Computed values

Nb4CoIr3Pb4 [P-43m] by DFT (PBEsol) -> atomic volume 20 Å³ per atom
CaBi2S4, sheet by DFT (PBEsol) -> EA 4.9 eV
Y2TaNbN4O2 [C2] by DFT-LDA -> hole conductivity effective mass (directional harmonic mean) 1.642 m₀
Mg2HfO4 [C2/m], (100) facet, slab thickness = 10.6 Å by HSE06 hybrid DFT -> computed smallest valence-to-conduction band gap at the same k-point 5.727 eV
LiAlSe2 [Pna21], neutral Al vacancy, 32-atom cell by DD-r2SCANH -> computed HOMO-LUMO gap 1.658 eV, total spin magnetic moment of the cell 1 μB, max. atomic spin moment ms 0.298 μB
Hf2ZrTiN4 [R-3m] by PET-MAD-S 1.6 (machine-learned potential) -> G_VRH 136.3 GPa, Young's modulus E in the Hill approximation 339.7 GPa, elastic modulus C11 391.2 GPa, elastic modulus C12 115.9 GPa, elastic modulus C13 159.0 GPa, elastic modulus C33 358.9 GPa
VSnPt2Se8 [P2/m], Pb substituting for Sn, 1 in 4 by rVV10 (remark: doubtful: the cells may differ in a second way, such as a distortion that only some of them made, so their differences needn't come from the stated change) -> density of electronic states g(E) within roughly 0.4 eV on either side of the Fermi level 0.385 states/eV per atom, spin polarization near EF 31.47 %, total spin magnetic moment of the cell 3.769 μB, max. atomic spin moment ms 1.089 μB
Cs2Sn2O3 [R-3m], neutral O vacancy, 28-atom cell, from the pure elements by HSE06 hybrid DFT (remark: doubtful: it includes the strain energy of another functional's geometry) -> defect formation enthalpy ΔHf 3.9 eV
MgScAu2 [P63/mmc], V_Au⁰, 32-atom cell, chemical potentials of the pure elements by r2SCAN meta-GGA -> defect formation enthalpy ΔHf 1.6 eV
La2CoSi [R3m], Gd substituting for La (site 1 of 2), 1 in 14 by DFT (PBEsol) -> density of electronic states g(E) within roughly 0.4 eV on either side of the Fermi level 1.230 states/eV per atom, spin polarization near EF -0.36 %, total spin magnetic moment of the cell 7.181 μB, max. atomic spin moment ms 7.017 μB
Si11C [Pmm2], Bi_Si (site 5 of 7), 1 out of 44 by HSE06 hybrid DFT -> computed HOMO-LUMO gap 0.000 eV
gallium tantalate [I41md] by HLE16 -> electron effective mass 1.20 m₀
CaCu3AuAl8 [C2/m] by MACE-MPA-0 (machine-learned potential) -> Debye temperature from elastic wave velocities 407.0 K
NaAuI3 [C2/m], (100) facet, slab thickness = 11.0 Å by rVV10 -> computed band gap 0.6 eV
Ni3InAl2, (110) thin film, approximately 8 Å thick, indexed in the ordered unit cell, with Si on the outermost Al sites by DFT (PBEsol) -> mean nearest-neighbor separation 2.434 Å, vertical distance between the top and bottom atoms 6.819 Å, dNN between a substituted site and the rest of the film 2.348 Å
K2TlBr3 [Immm] by MACE-MPA-0 (machine-learned potential) (remark: without LO-TO splitting) -> highest-frequency Γ mode without LO–TO splitting 105 cm-1